Calculated properties

PbTi3O7 [P21/m] by DFT-HSE06 → static dielectric constant 49
BaGeF6 [R-3m] by DFT-r2SCAN → heat of formation -3.4 eV atom⁻¹
rhombohedral ordered Sn0.5Ge0.5Te0.5S0.5 [R3m, #160] by r²SCAN+rVV10 → K_0 37 GPa
monoclinic Na11Bi5O11 (sodium bismuth oxide) [Cm, #8] by r²SCAN+rVV10 → volume 16 A^3/atom